Computed values

compound; theory; remark; result
Fm-3m LaBi(100) on P-4m2 AlGaAs2(112) [zincblende (110)]; r2SCAN+rVV10 with HSE06 band edges; this method failed a lab check: a barrier's change between two metals on one substrate; "electron barrier height 0.908 eV; hole barrier height 0.842 eV"
Pm-3m RbAu(100) on Pm-3m BaSnO3(100), fit 2; r2SCAN+rVV10; -; "ideal work of separation (W_sep) 1.07 J/m^2; d_min (film–substrate) 2.72 Å; interfacial dipole energy -3.70 eV"